First-principles data

DFT (r2SCAN) predicts that orthorhombic Sc₂ZrAs₃ (#62) has a ⟨q_Bader⟩(Sc) of 1.65 e, a ⟨q_Bader⟩(Zr) of 1.75 e and a ⟨q_Bader⟩(As) of -1.69 e.
r2SCAN+U predicts that AgNiF6 (P21/c) has a ⟨q_Bader⟩(Ag) of 1.65 e, a ⟨q_Bader⟩(Ni) of 1.77 e and a ⟨q_Bader⟩(F) of -0.57 e.
DFT (r2SCAN) gives orthorhombic Pb₂CuUS₅ (#36) a ⟨q_Bader⟩(Pb) of 1.12 e, a ⟨q_Bader⟩(Cu) of 0.53 e, a ⟨q_Bader⟩(U) of 2.14 e and a ⟨q_Bader⟩(S) of -0.98 e.
r2SCAN+rVV10 gives monoclinic C₁₃H₉F₄I₂NOS (#4) a ⟨q_Bader⟩(F) of -0.69 e.